r2SCAN on HSE06 geometries run on α-GaN, phosphorus-on-nitrogen substitution neighboring a lithium-on-gallium substitution (PN–LiGa), charge -1, spin 1/2, about C3v symmetry, nucleus: Ga with 4 N at 1.89 to 1.97 Å, 3.62 Å from the atom with the most spin, mean of 6 alike finished: ⁶⁹Ga quadrupole coupling constant = -19.4 MHz, net unpaired spin inside the atomic Voronoi polyhedron = -0.002 electrons